Computed values

Formula & System & Method & Remark & Initial-state ΔBE(O 1s) vs. the O mean in the defect-free film [eV] & Initial-state ΔBE(O 1s) vs. the same atom without the defect [eV] \\
\hline
amorphous In-Ga oxide (In:Ga = 1:5) & O atom (bonded to 3 Ga; 3.76 Å from the defect) at an O vacancy (charge 0; the missing O was bonded to 4 Ga; nearest metals Ga at 1.9 Å, Ga at 1.9 Å, Ga at 2.4 Å, Ga at 2.8 Å and Ga at 3.1 Å) & r²SCAN & not checked against measurements; a learned potential made the glass; includes a lasting rearrangement of the glass; with the core hole its sign may differ & -0.18 & -0.05 \\
a-In-Ga-O (cation ratio In:Ga = 1:2) & O atom (bonded to 2 In and 1 Ga; to 3 In and 1 Ga without the defect; 3.96 Å from the defect) at an O vacancy holding one H (charge -1; as H on metal; the missing O was bonded to 1 In and 2 Ga; nearest metals Ga at 1.5 Å, In at 1.6 Å, Ga at 2.3 Å, Ga at 3.3 Å and In at 3.4 Å) & r²SCAN & not checked against measurements; a learned potential made the glass; metals trap two of the electrons, and in HSE06 such forms are almost never as stable as charge +1; without the cell's charged background, about 0.2 eV higher per unit of positive charge; with the core hole its sign may differ & 0.21 & -0.43 \\